Simulation summary

1. BeLiSb (F-43m): r²SCAN shear modulus 36.1 GPa, tensile modulus 88.3 GPa
2. ScMgCuHg (P4/nmm), no spin: r²SCAN shear modulus 37 GPa, tensile modulus 96 GPa
3. Pt2GdB (P6_222): r²SCAN shear modulus 50 GPa, tensile modulus 137 GPa
4. LiCd4Bi3 (R-3m): r²SCAN shear modulus 9 GPa, tensile modulus 25 GPa
5. CmHfTa3C5 (P6_3mc): r²SCAN shear modulus 191.8 GPa, tensile modulus 462 GPa
6. CoThSi2 (Cmcm): r²SCAN shear modulus 80 GPa, tensile modulus 203 GPa
7. palmierite-type Sr3P2O8: r²SCAN shear modulus 49 GPa, tensile modulus 126 GPa
8. CsNa2I3 (Immm): r²SCAN+rVV10 shear modulus 7 GPa, tensile modulus 18 GPa